Sr3Ta4O12 in Im-3 by DFT (r2SCAN) → computed band gap Eg 0.00 eV
CuAu-ordered InGaSb2 in P-4m2 by HSEsol → computed band gap Eg 0.44 eV; vs measured: Ga0.5In0.5Sb (alloy, F-43m): band gap 0.34 eV
Hf7ZrO16 in I-4m2 by hybrid DFT (HSE06) → computed band gap Eg 6.23 eV
hexagonal KTaSe3 in P63mc by r2SCAN+rVV10 → computed band gap Eg 0.00 eV
tetragonal YBi(AsO4)2 in I-4m2 by DD-r2SCANH with spin-orbit coupling → computed band gap Eg 5.20 eV
Y3BiS6 in P21/m by hybrid DFT (HSE06) → computed band gap Eg 2.71 eV
tetragonal LiBe2GaTe4 in I-42m by DFT (r2SCAN) → computed band gap Eg 1.67 eV
cubic Ru3Si7 in Im-3m by DFT-PBEsol → computed band gap Eg 0.00 eV